TlNa₄I₅ (010) surface [Immm], d_slab = 6.6 Å
functional: DFT-HSE06
mean NN distance: 3.174 Å
z_max − z_min of the slab's atomic positions: 4.312 Å
separation of the closest pair of atoms: 3.117 Å

Pd₃Ta, slab cut parallel to the (101̄0) plane, ~14 Å thick ({10-10} of the parent hexagonal lattice), outermost Pd replaced by Ni
functional: DFT-PBEsol
mean NN distance: 2.611 Å
separation of the outermost nuclei along the surface normal: 12.16 Å
separation between a replacement atom and the closest atom in the rest of the thin film: 2.409 Å

Nb₂Te [P4/nmm], free-standing 2D crystal, 2L
functional: r2SCAN+D3(BJ)
mean NN distance: 2.861 Å
separation of the outermost nuclei along the surface normal: 18.16 Å
mean interlayer d-spacing: 10.60 Å

Sn₂Pb₃S₃Se₂ (110) surface [I4mm], d_slab = 11.8 Å
functional: DFT-HSE06
mean NN distance: 2.682 Å
z_max − z_min of the slab's atomic positions: 9.222 Å
separation of the closest pair of atoms: 2.558 Å

PtNb₈, slab cut parallel to the (110) plane, about 14 Å thick, with molybdenum in place of the outermost niobium
functional: DFT-PBEsol
mean NN distance: 2.685 Å
separation of the outermost nuclei along the surface normal: 11.29 Å
separation between a replacement atom and the closest atom in the rest of the thin film: 2.591 Å

CoLa₄Te₂ (100) surface [I4/mmm], d_slab = 12.1 Å
functional: DFT-r2SCAN
mean NN distance: 2.890 Å
z_max − z_min of the slab's atomic positions: 10.76 Å
separation of the closest pair of atoms: 2.356 Å

Ni₇Pt₃ (110) surface [Pmm2], d_slab = 6.3 Å
functional: DFT-r2SCAN
mean NN distance: 2.481 Å
z_max − z_min of the slab's atomic positions: 4.337 Å
separation of the closest pair of atoms: 2.418 Å

yttrium scandate (101̄1) surface [R3̄], d_slab = 13.6 Å
functional: DFT-HSE06
mean NN distance: 2.068 Å
z_max − z_min of the slab's atomic positions: 12.97 Å
separation of the closest pair of atoms: 1.928 Å

LaSbP₂ (010) surface [Cm], d_slab = 4.0 Å
functional: DFT-r2SCAN
mean NN distance: 2.615 Å
z_max − z_min of the slab's atomic positions: 4.586 Å

Nb₂Fe₂O₇ (010) surface [C2/m], d_slab = 8.1 Å
functional: DFT-r2SCAN
mean NN distance: 1.885 Å
z_max − z_min of the slab's atomic positions: 7.043 Å
separation of the closest pair of atoms: 1.815 Å

AlGaAsSb (010) surface [Pmc2₁], d_slab = 14.4 Å
functional: DFT-HSE06
mean NN distance: 2.517 Å
z_max − z_min of the slab's atomic positions: 12.60 Å
separation of the closest pair of atoms: 2.480 Å

manganese(II) fluorosulfate [P3̄], free-standing 2D crystal, 2L
functional: r2SCAN+D3(BJ)
mean NN distance: 1.531 Å
separation of the outermost nuclei along the surface normal: 13.08 Å
mean interlayer d-spacing: 6.761 Å

Au₂Sr₄N (100) surface [I4/mmm], d_slab = 12.6 Å
functional: DFT-PBEsol
mean NN distance: 2.698 Å
z_max − z_min of the slab's atomic positions: 10.66 Å
separation of the closest pair of atoms: 2.416 Å

CoRu₃V₄ (110) surface [P4/mmm], d_slab = 4.2 Å
functional: DFT-r2SCAN
remark: doubtful
mean NN distance: 2.421 Å
z_max − z_min of the slab's atomic positions: 2.124 Å
separation of the closest pair of atoms: 2.369 Å

Ag₃SF₂ (010) surface [Immm], d_slab = 7.3 Å
functional: DFT-r2SCAN
mean NN distance: 2.388 Å
z_max − z_min of the slab's atomic positions: 5.369 Å
separation of the closest pair of atoms: 2.253 Å

MnSr₂O₃Cl (100) surface [P4/nmm], d_slab = 7.7 Å
functional: DFT-r2SCAN
mean NN distance: 2.227 Å
z_max − z_min of the slab's atomic positions: 6.391 Å
separation of the closest pair of atoms: 1.791 Å

LaLuO₂ (112̄0) surface [R3̄m], d_slab = 8.4 Å
functional: DFT-r2SCAN
mean NN distance: 2.317 Å
z_max − z_min of the slab's atomic positions: 6.947 Å
separation of the closest pair of atoms: 2.162 Å

AlNi₂Pt₆, slab cut parallel to the (001) plane, roughly 8 angstroms thick, using the ordered phase's crystallographic axes, outermost platinum atoms replaced by iridium
functional: DFT-PBEsol
mean NN distance: 2.483 Å
separation of the outermost nuclei along the surface normal: 6.203 Å
separation between a replacement atom and the closest atom in the rest of the thin film: 2.435 Å

PtFe₅ (112̄0) surface [R3̄m], d_slab = 3.9 Å
functional: DFT-r2SCAN
remark: not the ground state
mean NN distance: 2.404 Å
z_max − z_min of the slab's atomic positions: 2.131 Å
separation of the closest pair of atoms: 2.369 Å

Mo₂V₃Nb₂ (0001) surface [R3̄m], d_slab = 12.5 Å
functional: DFT-r2SCAN
mean NN distance: 2.550 Å
z_max − z_min of the slab's atomic positions: 10.89 Å
separation of the closest pair of atoms: 2.335 Å

chromium dinitride (112̄0) surface [P6̄m2], d_slab = 8.0 Å
functional: DFT-r2SCAN
remark: doubtful
mean NN distance: 1.517 Å
z_max − z_min of the slab's atomic positions: 6.832 Å
separation of the closest pair of atoms: 1.235 Å

ScZr2Ni2 [P4/mbm], (100) surface, 3.6 Å film
functional: DFT-r2SCAN
mean NN distance: 2.484 Å
z_max − z_min of the slab's atomic positions: 2.449 Å
separation of the closest pair of atoms: 2.457 Å

Sn₂Co₂Ca (100) surface [I4/mmm], d_slab = 8.3 Å
functional: DFT-r2SCAN
mean NN distance: 2.585 Å
z_max − z_min of the slab's atomic positions: 7.830 Å
separation of the closest pair of atoms: 2.394 Å

Ti3Ir2In3 [P-62m], (10-10) surface, 6.3 Å film
functional: DFT-r2SCAN
mean NN distance: 2.605 Å
z_max − z_min of the slab's atomic positions: 5.081 Å
separation of the closest pair of atoms: 2.482 Å